DFT results

At the DFT-PBEsol level, trigonal Ge$_{5}$Si (P3m1) (at p = 1 GPa) shows a wavenumber of the lowest-lying optical phonon at the Brillouin zone centre (negative if imaginary) of 54.07 cm⁻¹.